Computed values

orthorhombic NiPtSi2 [#31], (010) face, slab thickness = 5.4 Å; PW91; work function: 5.09 eV
trigonal Al3As5In3P [#156], Fe(Al) defect (site 2 of 3), sublattice concentration 1/9; vdW-DF2 (remark: doubtful: the moment doesn't fit the electron count, so bands are partly filled on this k-mesh); theoretical energy gap between occupied and unoccupied states: 0.000 eV
hexagonal IrRu [#187], (11-20) face, slab thickness = 6.8 Å; DFT (PBEsol); work function: 4.77 eV
rock-salt BaSe [Fm-3m], (001) surface, 16.4 Å film; PBEsol+SOC; theoretical E_g: 1.58 eV; vs expt.: bulk BaSe (NaCl type, Fm-3m): band gap = 3.42 eV (single crystal, 2 K, indirect, X conduction band to Gamma valence band)
trigonal BGaP2 [#156], (11-20) face, slab thickness = 3.5 Å; RPBE; CBM depth below vacuum: 4.19 eV
2H-SSeW [#186], sheet, layer count 2; PBE+D3(BJ); average nearest-neighbor distance ⟨d_NN⟩: 2.454 Å; z_max − z_min of the atomic positions: 9.514 Å; average spacing between adjacent layers: 6.250 Å
tetragonal PtYZn [#107], Cu(Zn) defect, 20% Cu doping; DFT-LDA; density of states N(E) averaged over approximately E_F ± 0.4 eV: 0.390 states/eV per atom
rhombohedral BiSbTe3 [#160]; PBE+D3(BJ); V/N: 32.3 Å^3/atom
ZrCuSi2 [P4/nmm]; DFT (PBEsol); lattice constant a: 3.674 Å; c-axis lattice parameter: 8.968 Å
monoclinic CoGeIrSi [#4], (001) face, slab thickness = 4.8 Å; DFT (PBE); work function: 4.66 eV
rhombohedral BiSbSe2Te [#160], sheet, layer count 2; r2SCAN+D3(BJ); average nearest-neighbor distance ⟨d_NN⟩: 2.898 Å; z_max − z_min of the atomic positions: 17.12 Å; average spacing between adjacent layers: 9.919 Å
monoclinic Cu3KS2 [#12], neutral S(Cu) defect (10-fold site), 36-atom simulation cell, with respect to the elemental phases; TPSS (remark: doubtful: it includes the strain energy of another functional's geometry); formation energy E_f: 1.46 eV
ZrTaS4 [P2/m]; PBE+D3(BJ); average spacing between adjacent layers: 5.744 Å
rhombohedral AlIn2O6Sc [#146], Ge(In) defect (site 1 of 2), 12.5% Ge doping; DFT (PBEsol); total spin magnetic moment of the cell: 0.926 Bohr magnetons; largest on-site spin moment: 0.148 Bohr magnetons
B1 strontium telluride, (110) face, slab thickness = 14.0 Å; PET-OMat-S (machine-learned potential); surface energy per unit area: 0.56 J/m²
tetragonal Ga6La [#125]; PET-OMat-S (machine-learned potential); E_form: -0.36 eV per atom
Cd2Zn3O5 [Cm]; PBE+D3(BJ); V/N: 13.8 Å^3/atom
Sc2InN3 [Immm], (001) surface, 19.4 Å film; DFT (PBE); E_vac − E_VBM: 3.75 eV
rhombohedral SbScSe2Te [#160], sheet, layer count 1; DFT-LDA (remark: doubtful: it includes the strain energy of another functional's geometry); E_form: -0.75 eV per atom
monoclinic S4SnZr [#10]; r2SCAN+D3(BJ) (remark: without LO-TO splitting); highest optical phonon frequency at Γ: 338 cm-1
trigonal NNbTa [#156], (11-20) face, slab thickness = 4.6 Å; DFT (PBEsol); work function: 3.60 eV
trigonal CGe2Si2Sn [#156], neutral H(i) defect, (0001) biaxial strain ε = -2% (indexed on the ordered crystal's axes), 54 atoms per cell, elemental reference states; r2SCAN+D3(BJ)-ATM (remark: doubtful); formation energy E_f: 1.00 eV
SnSi3O8 [Immm]; DFT (PBE); theoretical E_g: 3.29 eV
orthorhombic GeSiW [#63], (010) face, slab thickness = 16.1 Å; DFT (PBE); average nearest-neighbor distance ⟨d_NN⟩: 2.617 Å; extent of the slab's atomic coordinates along the surface normal: 15.32 Å; separation of the closest pair of atoms: 2.483 Å